Simulation summary

crystal	case	functional	remark	result
Sn in place of one N atom 4.3 Å below the TiN(100) surface	-	RPBE on rescaled rev-vdW-DF2 geometries	the same calculation in rev-vdW-DF2 missed its lab check on pure metals	substitution energy (Sn taken from solid α-Sn, N returned to gaseous NH3 minus 3/2 H2) 10.14 eV
substitutional H at a lattice site 0.8 Å below the stepped Ru(10-15) surface	H sitting off-center within the vacancy, E_f of the vacancy included	r2SCAN+rVV10 on rescaled rev-vdW-DF2 geometries	the same calculation in rev-vdW-DF2 missed its lab check on pure metals; metastable, as the impurity lies lower away from the site	substitution energy (H taken from gaseous ½ H2, Ru returned to solid Ru) 1.05 eV; segregation energy (from the like site 3.9 Å deep, negative if this site is favored) -1.48 eV
Re on Ta's site in amorphous Ta50N32O18	mean over sites	PBEsol on r2SCAN geometries	not checked against measurements; a learned potential made the glass	substitution energy (against bulk Re and bulk Ta) 1.35 eV
one I atom filling a single Si vacancy 3.4 Å beneath the Si/Ti-terminated (210) facet of TiSi	axes labelled so that b < c < a	BEEF-vdW on rescaled rev-vdW-DF2 geometries	the same calculation in rev-vdW-DF2 missed its lab check on pure metals	substitution energy (I taken from gaseous HI minus ½ H2, Si returned to solid Si) 4.17 eV; segregation energy (from the like site 5.0 Å deep, negative if this site is favored) 0.04 eV
Li_Ni substitutional defect in amorphous Ni55W45	mean value over the sites sampled	DFT (r2SCAN)	not checked against measurements; a learned potential made the glass	substitution energy (against bulk Li and bulk Ni) 0.86 eV
C49-TiSi2(021), Si-terminated, with one Si at 0.3 Å depth replaced by Ru	a < c < b setting	rev-vdW-DF2	this method missed its lab check on pure metals; the real surface would probably be partly covered by its own adatoms	substitution energy (Ru taken from solid Ru, Si returned to solid Si) 0.83 eV; segregation energy (from the like site 5.1 Å deep, negative if this site is favored) 0.00 eV
H_Al defect 5.5 Å beneath the Al-terminated (110) surface of γ-TiAl	indices of the four-atom cell, H sits at the side of the vacancy, whose formation is included	BEEF-vdW on rescaled rev-vdW-DF2 geometries	the same calculation in rev-vdW-DF2 missed its lab check on pure metals	substitution energy (H taken from gaseous ½ H2, Al returned to solid Al) 2.24 eV
B_Pd substitutional defect in amorphous Pd80Si20	mean value over the sites sampled	DFT (r2SCAN)	not checked against measurements; a learned potential made the glass	substitution energy (against bulk B and bulk Pd) 1.22 eV
substitutional Ir at the Rh site 4.3 Å below the Al/Rh-terminated RhAl(110) surface	-	rev-vdW-DF2	this method missed its lab check on pure metals; run without spin, though it may be magnetic	substitution energy (Ir taken from solid Ir, Rh returned to solid Rh) 0.25 eV
Y_Ti substitutional defect in amorphous Ru50Ti50	mean value over the sites sampled	PBEsol on r2SCAN geometries	not checked against measurements; a learned potential made the glass; only 1 site gave a value	substitution energy (against bulk Y and bulk Ti) 1.52 eV
Sb in place of one Ni atom 0.1 Å below the Ni/Si-terminated NiSi(010) surface	axes b < a < c, Sb relaxes off the site	r2SCAN+rVV10 on rescaled rev-vdW-DF2 geometries	the same calculation in rev-vdW-DF2 missed its lab check on pure metals	substitution energy (Sb taken from gaseous SbH3 minus 3/2 H2, Ni returned to ferromagnetic solid Ni) -1.28 eV; segregation energy (from the like site 5.0 Å deep, negative if this site is favored) -4.74 eV
single tin solute atom on a substitutional site 2.2 Å below the (0001) surface of titanium	-	rev-vdW-DF2	this method missed its lab check on pure metals; magnetic, but relaxed without spin	substitution energy (Sn taken from solid α-Sn, Ti returned to solid Ti) -0.70 eV
Zr in place of one Si atom 4.5 Å below the Mo/Si-terminated tetragonal MoSi2(110) surface	-	BEEF-vdW on rescaled rev-vdW-DF2 geometries	the same calculation in rev-vdW-DF2 missed its lab check on pure metals	substitution energy (Zr taken from solid Zr, Si returned to solid Si) 1.93 eV
Zn_Ti substitutional defect in amorphous TiB2	mean value over the sites sampled	RPBE on r2SCAN geometries	not checked against measurements; a learned potential made the glass	substitution energy (against bulk Zn and bulk Ti) 2.60 eV
single iridium solute atom on a substitutional site 4.3 Å below the (111) surface of rhodium	-	r2SCAN+rVV10 on rescaled rev-vdW-DF2 geometries	the same calculation in rev-vdW-DF2 missed its lab check on pure metals; the slab may have a lower magnetic state	substitution energy (Ir taken from solid Ir, Rh returned to solid Rh) -0.08 eV
one S atom filling a single Co vacancy 3.8 Å beneath the Co/Si-terminated (110) facet of CoSi2	-	r2SCAN+rVV10 on rescaled rev-vdW-DF2 geometries	the same calculation in rev-vdW-DF2 missed its lab check on pure metals	substitution energy (S taken from gaseous H2S minus H2, Co returned to ferromagnetic solid Co) 1.98 eV
substitutional Hf at the Zr site 1.1 Å below the Si-terminated ZrSi2(021) surface	c < a < b setting	r2SCAN+rVV10 on rescaled rev-vdW-DF2 geometries	the same calculation in rev-vdW-DF2 missed its lab check on pure metals	substitution energy (Hf taken from solid Hf, Zr returned to solid Zr) 0.27 eV; segregation energy (from the like site 4.6 Å deep, negative if this site is favored) 0.00 eV
one Sb atom replacing one Sc atom 4.8 Å under the Sc-terminated (010) face of ScSi	c < a < b setting	r2SCAN+rVV10 on rescaled rev-vdW-DF2 geometries	the same calculation in rev-vdW-DF2 missed its lab check on pure metals	substitution energy (Sb taken from gaseous SbH3 minus 3/2 H2, Sc returned to solid Sc) 2.21 eV
Si-terminated Mo3Si(110) with one Si atom in the surface plane replaced by Zr	-	BEEF-vdW on rescaled rev-vdW-DF2 geometries	the same calculation in rev-vdW-DF2 missed its lab check on pure metals	substitution energy (Zr taken from solid Zr, Si returned to solid Si) 1.36 eV; segregation energy (from the like site 3.2 Å deep, negative if this site is favored) -0.87 eV
Y_Ti substitutional defect in amorphous TiB2	mean value over the sites sampled	RPBE on r2SCAN geometries	not checked against measurements; a learned potential made the glass	substitution energy (against bulk Y and bulk Ti) 1.64 eV
δ-Ni2Si(100) slab in which one Si atom 0.6 Å below the Ni-terminated surface is replaced by Pd	indexed with b < a < c	r2SCAN+rVV10 on rescaled rev-vdW-DF2 geometries	the same calculation in rev-vdW-DF2 missed its lab check on pure metals; the clean slab may be magnetic	substitution energy (Pd taken from solid Pd, Si returned to solid Si) 2.45 eV
Sb_Ta substitutional defect in amorphous Ta40W35Si25	mean value over the sites sampled	DFT (r2SCAN)	not checked against measurements; a learned potential made the glass; only 2 sites gave a value	substitution energy (against bulk Sb and bulk Ta) 2.37 eV